Calculated properties

r2SCAN+rVV10 run on Ni_6 cluster on the clean GaN(10-10) surface, putative global minimum, unreacted with the surface (remark: this method missed its lab check; the program warned about an electronic state; the flat form isn't level) finished: energy required to detach a single atom from the cluster onto the bare surface as an isolated adatom = 1.17 eV
scalar-relativistic r2SCAN run on an isolated pair of neutral V and Rh atoms, lowest electronic state found, positive if the Rh end is positive finished: dipole at 1.2 Å internuclear separation = -0.96 D, dipole at 1.3 Å internuclear separation = -1.48 D, dipole at 1.4 Å internuclear separation = -1.67 D, dipole at 1.5 Å internuclear separation = -1.54 D, dipole at 1.6 Å internuclear separation = -1.45 D, dipole at 1.8 Å internuclear separation = -1.44 D
r2SCAN+rVV10//rev-vdW-DF2 run on the reaction CHCC* → CH* + C2* on Al/Ni-terminated NiAl(110) (remark: not checked against measurements) finished: reaction energy with each species adsorbed separately = 0.04 eV
CCSD(T)//ωB97X-D3(BJ) run on MoFCl2 + F⁻ channel of DEA to gaseous MoF2Cl2 (remark: not checked against measurements) finished: 0 K thermochemical threshold energy = 1.20 eV
LAK on r2SCAN geometries run on amorphous ternary oxide containing indium and gallium in a mole ratio of 3 to 1, In atom (bonded to 6 O; 3.98 Å from the defect) at an O vacancy holding one H (charge +1; as H on metal; the missing O was bonded to 2 In and 2 Ga; nearest metals Ga at 2.0 Å, In at 2.1 Å, Ga at 2.3 Å, In at 2.7 Å and Ga at 3.3 Å) (remark: such values missed their lab check, which had only other elements; a learned potential made the glass) finished: QCC C_Q for In-115 = 157 MHz
HSE06 on r2SCAN geometries run on amorphous In-Zn oxide (In:Zn = 1:5), O atom (bonded to 1 In and 3 Zn; 3.41 Å from the defect) at interstitial H (charge +1; as a hydroxyl; nearest metals Zn at 2.5 Å, Zn at 2.5 Å, Zn at 2.5 Å, Zn at 2.6 Å and Zn at 2.7 Å) (remark: such values missed their lab check; a learned potential made the glass) finished: C_Q (e²qQ/h) of ¹⁷O = -2.57 MHz
HSE06 on r2SCAN geometries run on amorphous ternary oxide containing indium and zinc in a mole ratio of 1 to 3, Zn atom (neighbours O at 1.94, 1.97, 1.98 and 2.11 Å; nearest metal Zn at 2.80 Å; 2.64 Å from the defect) at an O vacancy (charge +2; the missing O was bonded to 2 In and 2 Zn; nearest metals In at 2.1 Å, Zn at 2.6 Å, Zn at 2.6 Å, In at 2.7 Å and Zn at 3.2 Å) (remark: such values missed their lab check; a learned potential made the glass; includes a lasting rearrangement of the glass; the sign means little, as η is near 1) finished: C_Q (e²qQ/h) of ⁶⁷Zn = -15.1 MHz, EFG tensor asymmetry = 0.98
HSE06 ΔSCF on r2SCAN geometries run on amorphous In-Ga-Zn-O (In:Ga:Zn = 1:3:2), O atom (neighbours Ga at 1.86 Å (which has 4 O), Ga at 1.88 Å (4 O), Zn at 1.95 Å (4 O); 2.41 Å from the defect) at an O vacancy holding one H (charge +1; as H on metal; the missing O was bonded to 2 In, 1 Ga and 1 Zn; nearest metals In at 2.1 Å, In at 2.2 Å, Ga at 2.2 Å, Zn at 2.6 Å and Zn at 3.6 Å) (remark: not checked against measurements; a learned potential made the glass; without the cell's charged background, about 0.2 eV higher per unit of positive charge) finished: O 1s binding energy relative to the average for oxygen in the defect-free film = 0.42 eV